r2SCAN+rVV10 gives hexagonal Bi2MnHo6 [No. 189] (remark: 4f levels left out) a calculated band gap of 0.00 eV.